HSE06 on r2SCAN+rVV10 geometries gives a free-standing ZrO2 slab (parent phase: polar orthorhombic Pca21, orientation: (011), cation layers: 8) (c as the polar axis, H⁺ adsorbed on the negative surface and O exchanged for N on the positive surface, 1 of each per cell of area 38 Å²) (remark: not checked against measurements; sensitive to the arrangement of H) a vacuum level step across the film (positive-polarization side minus negative-polarization side) of 0.27 eV.

LDA on r2SCAN+rVV10 geometries predicts that a free-standing wurtzite (P6_3mc) AlN(0001) slab with 6 cation layers (OH⁻/H⁺ adsorbed on the positive/negative polar surface, 2 of each per 2×2 supercell of area 33 Å²) (remark: not checked against measurements; unsure, as the film's gap is nearly or fully closed in r2SCAN+rVV10; sensitive to the arrangement of H) has a vacuum level step across the film (positive-polarization side minus negative-polarization side) of -2.67 eV.

HSE06 on r2SCAN+rVV10 geometries predicts that a free-standing Hf0.5Zr0.5O2 slab (parent phase: polar orthorhombic Pca21, orientation: (011), cation layers: 8) (polarized along c, alternating planes of hafnium and zirconium, 3 oxygen per 37 Å² of each face exchanged one-to-one for NH) (remark: not checked against measurements; it may have no barrier to the lower form; sensitive to the arrangement of H; only metastable) has a vacuum level step across the film (positive-polarization side minus negative-polarization side) of -0.82 eV.

r2SCAN on r2SCAN+rVV10 geometries gives a free-standing (111) film of 5 cation layers cut from polar orthorhombic (Pca21) HfO2 (polar axis c, with 1 × (O replaced by N on the positive face and H⁺ added on the negative face) per 45 Å² cell) (remark: not checked against measurements; sensitive to the arrangement of H) a vacuum level step across the film (positive-polarization side minus negative-polarization side) of 0.37 eV.